First-principles data

Crystal & Symmetry & Case & Functional & Remark & Result & experiment \\
\hline
orthorhombic Mg3CaAsSe2Cl & Immm & - & PBEsol & - & mh* (harmonic average over directions) 0.525 mₑ; modulus of rigidity (Hill average) 32.32 GPa; polycrystalline Young's modulus (Hill) 79.98 GPa; highest Γ-point phonon frequency of the simulation cell 275.6 1/cm; energy of mixing ΔE_mix (reference states: Ca4AsSe2Cl and Mg4AsSe2Cl, both in space group I4/mmm) 22.88 meV/atom; Poisson's ratio (Hill) 0.237 & - \\
tetragonal NbFr2OF5 & I4mm & under uniaxial strain of -4.5% in the [100] direction & r²SCAN+rVV10 & - & volume per atom 21.7 Å3/atom & - \\
orthorhombic SnNi4Y & Cmmm & - & HSE06 & - & volume per atom 15.0 Å3/atom & - \\
cubic dicopper oxide & Pn-3m & P = 8 GPa & r2SCAN & - & a-axis lattice constant 4.168 angstrom; density 6.561 g/cm3; average nearest-neighbor distance 1.805 angstrom; smallest first-neighbour distance of copper 1.805 angstrom; d_max from Cu to its first coordination shell 1.805 angstrom; (V − V0)/V0 -5.374 % & Cu2O (Pn-3m) at ambient pressure: a = 4.25 Å; Cu2O (cuprite, Pn-3m) at ambient pressure: density 6.14 g/cm³ (from specific gravity) \\
monoclinic iodine dioxide fluoride & Cc & - & G0W0+BSE & - & binding energy E_bind of the lowest momentum-direct exciton 0.769 eV; excitation energy of the lowest-lying bright excitonic state 3.454 eV; refractive index at 589 nm including excitonic effects 2.237 & - \\
trigonal PtSnTiSe6 & P312 & P = 6 GPa & r²SCAN+rVV10 & - & (V − V0)/V0 -12.56 % & - \\
rhombohedral SrBaNF & R3m & - & MS0 & - & volume per atom 20.8 Å3/atom & - \\
cubic V4NbZr & F-43m & under uniaxial strain of -1% in the [111] direction & PET-OMAD-S (machine-learned potential) & - & lowest optical phonon frequency at Γ (imaginary shown as negative) 135.3 1/cm & - \\
hexagonal ZnMg5O6 & P-6m2 & (11-20)-plane biaxial strain: -1% & r2SCAN & - & strain energy per atom 1.414 meV/atom; ⟨σ∥⟩ (tension positive) -1.917 GPa & - \\
orthorhombic Al3La2Ge & Pmm2 & - & r2SCAN & - & volume per atom 24.6 Å3/atom & - \\
trigonal Sn2CdSe2Te & P3m1 & (0001)-plane biaxial strain: +1.5% & r2SCAN & without LO-TO splitting & highest Γ-point phonon frequency 145 1/cm & - \\
monoclinic Zn2CaGe2 & C2/m & - & SCAN & - & density of states N(E) averaged over approximately EF ± 0.2 eV 0.161 states/eV per atom & - \\